formula, space group, case, method, calculated band gap [eV], experiment
Nb2Pd3Pt3, C222, -, HISS, 0.00, -
Nb2C, P-3m1, -2.4% uniaxial strain along [0001], DFT-HSE06, 0.00, "unstrained NbC0.5 (alloy, orthorhombic): band gap 0 eV (a metal, no gap)"
gupeiite (Fe3Si), -, "-3.6% uniaxial strain along [110], other dimensions held", PBEsol+DMFT, 0.00, "unstrained Fe3Si (Fm-3m): band gap 0 eV (metallic, no gap)"
Al2S2Se, Imm2, on the lattice of Ga2S2Se, DFT-HSE06, 2.17, -